Calculated properties

| Crystal | System | Functional | Remark | Result |
|---|---|---|---|---|
| amorphous InGaZnO4 of low density (4.75 g/cm³) | O atom (neighbours Ga at 1.80 Å (which has 4 O), Zn at 1.90 Å (4 O), Zn at 2.01 Å (4 O); 1.72 Å from the defect) at an O vacancy (charge +2; the missing O was bonded to 1 In, 1 Ga and 1 Zn; nearest metals Zn at 1.7 Å, In at 2.3 Å, Ga at 2.3 Å, Ga at 3.3 Å and Zn at 3.5 Å) | LAK ΔSCF on r2SCAN geometries | not checked against measurements; a learned potential made the glass; without the cell's charged background, about 0.2 eV higher per unit of positive charge | core-level O 1s binding-energy shift (relative to its element's mean in the defect-free film) 0.72 eV |
| Q³ α-cristobalite SiO2(101) surface (4.9 SiOH nm⁻²) | band of the Si-O stretch of OH bonded to Hf and Si (mixed with the motion of the slab's own bonds; one mode per cell) at the reacting site before the step O-HfCl3* + N2H4 → O-HfCl2(NHNH2)* + HCl (earlier: HfCl4 binds at O-H and loses Cl as HCl), cell area 1.6 nm² | PBEsol | not checked against measurements; less sure, as it couples to atoms that were held; rough, from few k-points | infrared intensity (per cell, summed over both in-plane directions) 320 km/mol |